Simulation summary

monoclinic Rh6Pt (C2/m, no. 12), +1.6% uniaxial strain parallel to [010] by r2SCAN => maximum distance from Rh to its first-shell neighbors 2.746 Å, strain averaged over the two transverse directions -0.494 %
Ge2Bi2S5 (P-3m1), P-3m1 order with 14% unlike pairs by HSE06 => calculated band gap 0.00 eV
orthorhombic Ga2Te5 (Cmc2_1, no. 36) by PET-MAD-S 1.6+D3(BJ) (machine-learned potential) => softest optical mode frequency at q = 0 (negative if unstable) 18.60 cm⁻¹
rhombohedral Ba2AgAl (R3m, no. 160) by r²SCAN+rVV10 => electronic density of states near the Fermi level (within about 0.2 eV) 0.769 states/eV per atom, average Fermi velocity 2.728 10⁵ m/s